First-principles data

With HSE06@PBE, we obtain for a (0001)-oriented surface of β-trisilicon tetranitride (thickness t = 5.8 Å) a theoretical smallest direct gap of 3.676 eV. Experimentally, bulk Si3N4 (γ, spinel, Fd-3m) has a band gap of 5.05 eV (direct). Calculations on a neutral nitrogen monovacancy (V(N)) (site 2 of 3) in Nb₈CN₇ (space group #164) (32-atom host supercell) with DFT (PBE) yield a mean outward shift of the defect site's first shell of neighbours of 0.004 Å and a largest shift of a host atom of 0.050 Å. Calculations on a (11-20)-oriented surface of ordered Cd₀.₆Zn₀.₄S₀.₆Se₀.₄ (space group #160) (thickness t = 8.1 Å) with DFT-LDA yield a theoretical smallest direct gap of 1.874 eV. With r2SCAN meta-GGA, we obtain for a (10-10)-oriented surface of WTiC₂ (space group #166) (thickness t = 5.3 Å) (remark: doubtful: it includes the strain energy of another functional's geometry) a surface energy of 3.30 J/m2. With PET-OMat-S+D3(BJ) (machine-learned potential), we obtain for InGa₅Se₄S₂ (space group #8) a lowest optical phonon at the zone centre (negative if imaginary) of 50.47 cm⁻¹. Calculations on a (11-20)-oriented surface of In₂Bi (space group #194) (thickness t = 5.4 Å) with PW91 yield a work function of 4.09 eV. With SevenNet-0 (machine-learned potential), we obtain for ordered Hf₀.₅Ti₀.₅O₂ (space group #13) a volume of 13.0 Å³/atom. With DFT (PBE), we obtain for a neutral cesium monovacancy (V(Cs)) (site 4 of 4) in Cs₄WSeO₆ (space group #143) (36-atom cell, chemical potentials of the pure elements) (remark: doubtful: it includes the strain energy of another functional's geometry) a formation energy of 2.27 eV. With DFT (PBEsol), we obtain for phosphorus substituting for oxygen (P(O)) in rutile titanium(IV) oxide (space group #136) (substitution level 1/16) a lattice constant a of 4.789 Å, a lattice constant c of 2.962 Å, a mean distance from the doped site to its 3 nearest neighbours of 2.363 Å and a change in volume per atom of 8.989 %. Calculations on the (11-20) surface of RuNi (space group R-3m) (5.2 Å film) with r2SCAN meta-GGA yield a density of states within about 0.2 eV of the Fermi level of 1.936 states/eV per atom. Calculations on a neutral Cl vacancy in TlCl (space group Fm-3m) (32-atom cell) with HSE06 hybrid DFT yield a theoretical widest gap near the Fermi level of 2.226 eV, a theoretical gap between filled and empty levels of 0.000 eV, a net spin moment of the cell of 1 μB and a largest spin moment on one atom of 0.040 μB. In the lab, undoped TlCl (cubic, Pm-3m) shows a band gap of 3.2 eV. Calculations on a free-standing 2D crystal of ordered W₀.₅Mo₀.₅VO₅ (space group #81) (1-layer slab) with DFT (PBE) yield an ionization potential of 5.75 eV. With DFT (PBEsol), we obtain for a neutral tin self-interstitial (Snᵢ) in ordered Ge₀.₈₇₅Sn₀.₁₂₅ (space group #156) (32-atom supercell, Ge-rich conditions) (remark: doubtful) a formation energy of 1.89 eV. With PBE+D3(BJ), we obtain for the (010) surface of B5N2P3 (space group Imm2) (14.8 Å film) (remark: doubtful: it includes the strain energy of another functional's geometry) a surface energy of 2.14 J/m2. Calculations on a (100)-oriented surface of AlCu (space group #12) (thickness t = 3.8 Å) with DFT-LDA (remark: doubtful) yield a work function of 4.45 eV. Calculations on ordered MoAs₀.₅P₀.₅ (space group #26) with PET-OMat-S (machine-learned potential) yield a formation energy of -0.39 eV/atom. Calculations on the (001) surface of high-temperature clinoenstatite (MgSiO3) (space group C2/c) (4.9 Å film) with r2SCAN meta-GGA yield an electron affinity of 1.94 eV. Calculations on a neutral hafnium monovacancy (V(Hf)) (site 3 of 3) in Hf₅ZrN₆ (space group #10) (24-atom host supercell) with DFT (PBEsol) yield a mean outward shift of the defect site's first shell of neighbours of 0.096 Å and a largest shift of a host atom of 0.101 Å. With r2SCAN meta-GGA, we obtain for lead substituting for thallium (Pb(Tl)) (site 1 of 2) in Cs₂Tl₂Cl₃F₃ (space group #160) (substitution level 1/6) a largest spin moment on one atom of 0.157 μB. Calculations on a (11-20)-oriented surface of Pb₃S₂Se (space group #164) (thickness t = 8.4 Å) with BLYP (remark: doubtful: it includes the strain energy of another functional's geometry) yield a surface energy of 0.08 J/m2. With DFT (PBEsol), we obtain for ordered Hf₀.₂₅Ti₀.₇₅O₂ (space group #71) a lattice constant a of 6.028 Å, a lattice constant b of 6.552 Å and a lattice constant c of 6.603 Å. Calculations on zinc at a substitutional site (Zn(Al)) in aluminium (space group #139) (substitution level 1/36) with MACE-MPA-0 (machine-learned potential) yield a substitution energy of 0.11 eV. With DFT (PBE), we obtain for a neutral Cu vacancy (12-fold site) in Cu2Cd5 (space group P63/mmc) (28-atom cell, Cd-rich) a formation energy of 0.33 eV. Calculations on a neutral zinc self-interstitial (Znᵢ) in zinc silicon nitride (space group #156) (36-atom host supercell) with HSE06@PBE yield a theoretical widest gap near the Fermi level of 1.686 eV and a theoretical gap between filled and empty levels of 1.686 eV.